1. MoPt6Pd (P4/mmm, No. 123), copper on the platinum site (next to 4 Pd and 8 Pt), substituted fraction x = 1/24: vdW-DF3-opt1 ΔE_sub 0.20 eV